Computed values

When a neutral missing hafnium atom in scheelite HfGeO4 (periodic cell with 24 atoms) is calculated with DFT (PBE), the average outward displacement of the defect's nearest neighbors is 0.211 Å and the maximum displacement of a host atom from its unrelaxed position is 0.487 Å. When a neutral missing hydrogen atom in α-MgH2 (P4_2/mnm, No. 136) (periodic cell with 48 atoms) is calculated with r2SCAN meta-GGA, the average outward displacement of the defect's nearest neighbors is 0.006 Å and the maximum displacement of a host atom from its unrelaxed position is 0.026 Å. When neutral indium on the aluminum site (site 2 of 2) in rhombohedral ordered In0.5Ga0.5AlO3 (R3, No. 146) (periodic cell with 40 atoms) is calculated with DFT (PBE), the average outward displacement of the defect's nearest neighbors is 0.166 Å and the maximum displacement of a host atom from its unrelaxed position is 0.229 Å. When a neutral missing germanium atom (site 3 of 5) in monoclinic ordered Ge2.5Si0.5N4 (Pm, No. 6) (periodic cell with 28 atoms) is calculated with DFT (PBEsol), the average outward displacement of the defect's nearest neighbors is 0.009 Å and the maximum displacement of a host atom from its unrelaxed position is 0.241 Å. We ran r2SCAN meta-GGA on neutral lithium on the aluminum site in tetragonal AlLiSi (P4/nmm, No. 129) (periodic cell with 24 atoms) and found that its average outward displacement of the defect's nearest neighbors is -0.034 Å and its maximum displacement of a host atom from its unrelaxed position is 0.145 Å. We ran DFT (PBEsol) on a neutral Si-on-Ni antisite in TaNiSi (F-43m) (24-atom cell) and found that its average outward displacement of the defect's nearest neighbors is 0.007 Å and its maximum displacement of a host atom from its unrelaxed position is 0.033 Å. When a neutral Pt vacancy in TiPtS4 (P-3m1) (24-atom cell) is calculated with PBE+D3(BJ), the average outward displacement of the defect's nearest neighbors is -0.129 Å and the maximum displacement of a host atom from its unrelaxed position is 0.631 Å. We ran DFT (PBE) on a neutral missing silicon atom (next to 2 Mo, 4 Si and 2 Ti) in orthorhombic MoTi3Si8 (Imm2, No. 44) (periodic cell with 36 atoms) and found that its average outward displacement of the defect's nearest neighbors is -0.021 Å and its maximum displacement of a host atom from its unrelaxed position is 0.167 Å. When a neutral Pt-on-Pd antisite in PtPdSi2 (P21/m) (32-atom cell) is calculated with DFT (PBE), the average outward displacement of the defect's nearest neighbors is 0.005 Å and the maximum displacement of a host atom from its unrelaxed position is 0.047 Å. When a neutral missing silicon atom (site 4 of 5) in orthorhombic ordered Si0.5Ge0.5 (Imm2, No. 44) (periodic cell with 30 atoms) is calculated with DFT (PBEsol), the average outward displacement of the defect's nearest neighbors is -0.259 Å and the maximum displacement of a host atom from its unrelaxed position is 0.322 Å. We ran r²SCAN+D3(BJ) on a neutral missing antimony atom (site 1 of 2) in monoclinic BiSbSeTe2 (Cm, No. 8) (periodic cell with 30 atoms) and found that its average outward displacement of the defect's nearest neighbors is 0.003 Å and its maximum displacement of a host atom from its unrelaxed position is 0.232 Å. We ran DFT (PBEsol) on a neutral missing tellurium atom (site 6 of 6) in trigonal Zn2Cd3MgTe6 (P3m1, No. 156) (periodic cell with 36 atoms) and found that its average outward displacement of the defect's nearest neighbors is -0.497 Å and its maximum displacement of a host atom from its unrelaxed position is 1.050 Å. We ran r2SCAN meta-GGA on a neutral Pt vacancy in WPt2 (Immm) (27-atom cell) and found that its average outward displacement of the defect's nearest neighbors is -0.039 Å and its maximum displacement of a host atom from its unrelaxed position is 0.126 Å. When neutral selenium on the sulfur site (site 2 of 4) in rhombohedral Zn3Be2S4Se (R3m, No. 160) (periodic cell with 40 atoms) is calculated with r2SCAN meta-GGA, the average outward displacement of the defect's nearest neighbors is 0.079 Å and the maximum displacement of a host atom from its unrelaxed position is 0.095 Å. When a neutral Ga-on-Sb antisite in GaSb (P3m1) (36-atom cell) is calculated with r2SCAN meta-GGA, the average outward displacement of the defect's nearest neighbors is -0.167 Å and the maximum displacement of a host atom from its unrelaxed position is 0.177 Å. We ran DFT (PBEsol) on a neutral N vacancy (next to 3 Al and 3 In) in ScInAlN3 (P3m1) (24-atom cell) and found that its average outward displacement of the defect's nearest neighbors is 0.034 Å and its maximum displacement of a host atom from its unrelaxed position is 0.144 Å. We ran DFT (PBEsol) on a neutral Br vacancy in CsLuAsBr (P-6m2) (32-atom cell) and found that its average outward displacement of the defect's nearest neighbors is 0.003 Å and its maximum displacement of a host atom from its unrelaxed position is 0.101 Å. We ran DFT-LDA on a neutral Cu-on-As antisite in EuCuAs (P63/mmc) (24-atom cell) and found that its average outward displacement of the defect's nearest neighbors is 0.012 Å and its maximum displacement of a host atom from its unrelaxed position is 0.030 Å. When a neutral missing gallium atom (site 2 of 3) in orthorhombic AlGa5Ru6 (Pmmm, No. 47) (periodic cell with 24 atoms) is calculated with DFT (PBE), the average outward displacement of the defect's nearest neighbors is -0.033 Å and the maximum displacement of a host atom from its unrelaxed position is 0.070 Å. When a neutral missing oxygen atom (next to 4 Zn) in trigonal Zn2MgO3 (P31m, No. 157) (periodic cell with 36 atoms) is calculated with DFT (PBEsol), the average outward displacement of the defect's nearest neighbors is -0.207 Å and the maximum displacement of a host atom from its unrelaxed position is 0.249 Å. When a neutral missing tantalum atom (site 2 of 2) in monoclinic Ta2ZrCaO8 (C2, No. 5) (periodic cell with 24 atoms) is calculated with DFT (PBEsol), the average outward displacement of the defect's nearest neighbors is 0.192 Å and the maximum displacement of a host atom from its unrelaxed position is 0.340 Å. We ran DFT (PBEsol) on a neutral missing tellurium atom (site 3 of 3) in monoclinic NbTe2 (periodic cell with 27 atoms) and found that its average outward displacement of the defect's nearest neighbors is 0.012 Å and its maximum displacement of a host atom from its unrelaxed position is 0.154 Å. When a neutral Zr vacancy in HfZrCN (P3m1) (36-atom cell) is calculated with DFT (PBEsol), the average outward displacement of the defect's nearest neighbors is 0.109 Å and the maximum displacement of a host atom from its unrelaxed position is 0.135 Å. When a neutral missing tellurium atom (site 3 of 5) in monoclinic BiSb3SeTe5 (Cm, No. 8) (periodic cell with 30 atoms) is calculated with PBE+D3(BJ), the average outward displacement of the defect's nearest neighbors is -0.159 Å and the maximum displacement of a host atom from its unrelaxed position is 0.172 Å.